{"formula": "Mg1 Na1 P1", "sg": "P4/nmm, tetragonal", "xc": "DFT-r2SCAN", "bulk modulus [GPa]": 41}